Simulation summary

Fe$_4$Ni$_3$ [P-1] / DFT-r2SCAN / V/N 11.3 Å3/atom
β′-Mg$_9$Si$_5$ / DFT-r2SCAN / V/N 19.4 Å3/atom